Formula  Symmetry  System  Functional  Result  measured
KBa3Hf2NbO10  Amm2  -  r²SCAN  Wulff-averaged surface energy 0.62 J/m2; largest {hkl} Wulff area fraction 60 %; ECS flatness 2.66  -
Ti9Si5Te2  P21/c  -  r²SCAN  Wulff-averaged surface energy 0.62 J/m2; largest {hkl} Wulff area fraction 76 %; ECS flatness 5.72; Wulff shape elongation 1.03; sphericity of the Wulff shape 0.57; formation energy of a 5-nanometer particle -0.659 eV atom⁻¹  -
Sr₃(BO₃)₂  R-3c  -  PBEsol  Wulff-averaged surface energy 0.76 J/m2; largest {hkl} Wulff area fraction 33 %; ECS flatness 1.71; Wulff shape elongation 1; sphericity of the Wulff shape 0.90; formation energy of a 5-nanometer particle -2.848 eV atom⁻¹  -
MoFe₄Sb₄  I4/m  -  r²SCAN  Wulff-averaged surface energy 0.53 J/m2; largest {hkl} Wulff area fraction 77 %; ECS flatness 1; Wulff shape elongation 2.48; sphericity of the Wulff shape 0.79; formation energy of a 5-nanometer particle 0.190 eV atom⁻¹  -
Ba₃O(TeO₃)₂  P-1  -  r²SCAN  Wulff-averaged surface energy 0.22 J/m2; largest {hkl} Wulff area fraction 43 %; ECS flatness 1.61; Wulff shape elongation 1.33; sphericity of the Wulff shape 0.78; formation energy of a 5-nanometer particle -2.144 eV atom⁻¹  -
La₄Ga₃Si₃ClF  R3m  -  r²SCAN+rVV10  Wulff-averaged surface energy 0.61 J/m2; largest {hkl} Wulff area fraction 57 %; ECS flatness 2.68; Wulff shape elongation 1; sphericity of the Wulff shape 0.76; formation energy of a 5-nanometer particle -1.283 eV atom⁻¹  -
Hg₂ReO₅  P2₁/c  -  r²SCAN  Wulff-averaged surface energy 0.21 J/m2; largest {hkl} Wulff area fraction 40 %; ECS flatness 2.12; Wulff shape elongation 1.27; sphericity of the Wulff shape 0.80; formation energy of a 5-nanometer particle -1.143 eV atom⁻¹  -
HgTe  F-43m  face: (1 0 0)  LDA  Wulff-averaged surface energy 0.27 J/m2; largest {hkl} Wulff area fraction 74 %; ECS flatness 1; Wulff shape elongation 1; sphericity of the Wulff shape 0.94; formation energy of a 5-nanometer particle -0.058 eV atom⁻¹  -
Li7Nb9O18  P-62m  -  r²SCAN  Wulff-averaged surface energy 0.67 J/m2; largest {hkl} Wulff area fraction 71 %; ECS flatness 5.04; Wulff shape elongation 1; sphericity of the Wulff shape 0.62; formation energy of a 5-nanometer particle -2.505 eV atom⁻¹  -
CaAg₄W₃O₁₂  P2/c  -  r²SCAN  Wulff-averaged surface energy 0.55 J/m2; largest {hkl} Wulff area fraction 17 %; ECS flatness 1.13; Wulff shape elongation 1.27; sphericity of the Wulff shape 0.93; formation energy of a 5-nanometer particle -1.770 eV atom⁻¹  -
Ca2Be3SnAs4  R-3m  -  r²SCAN+rVV10  Wulff-averaged surface energy 0.34 J/m2; largest {hkl} Wulff area fraction 58 %; ECS flatness 2.88; Wulff shape elongation 1; sphericity of the Wulff shape 0.71; formation energy of a 5-nanometer particle -0.644 eV atom⁻¹  -
In2S3  R-3c  -  r²SCAN+rVV10  Wulff-averaged surface energy 0.55 J/m2; largest {hkl} Wulff area fraction 34 %; ECS flatness 1.58; Wulff shape elongation 1; sphericity of the Wulff shape 0.90; formation energy of a 5-nanometer particle -0.665 eV atom⁻¹  -
SnMoO₄  Pnma  -  r²SCAN  Wulff-averaged surface energy 0.16 J/m2; largest {hkl} Wulff area fraction 79 %; ECS flatness 1.15; Wulff shape elongation 2.82; formation energy of a 5-nanometer particle -1.854 eV atom⁻¹  -
Zn₄P₂BrCl  I-42m  face: (0 0 1)  r²SCAN  Wulff-averaged surface energy 0.44 J/m2; largest {hkl} Wulff area fraction 36 %; ECS flatness 1.7; Wulff shape elongation 1; sphericity of the Wulff shape 0.90; formation energy of a 5-nanometer particle -0.532 eV atom⁻¹  -
Au  P6₃/mmc  -  r²SCAN+rVV10  Wulff-averaged surface energy 1.02 J/m2; largest {hkl} Wulff area fraction 57 %; ECS flatness 1; Wulff shape elongation 1.23; sphericity of the Wulff shape 0.93; formation energy of a 5-nanometer particle 0.260 eV atom⁻¹  Au (fcc, Fm-3m): mean surface energy = 1.4 J/m² (solid surface tension)
ScZr3C4  Pm-3m  -  r²SCAN  Wulff-averaged surface energy 1.70 J/m2; largest {hkl} Wulff area fraction 100 %; ECS flatness 1; Wulff shape elongation 1; sphericity of the Wulff shape 0.81; formation energy of a 5-nanometer particle -0.641 eV atom⁻¹  -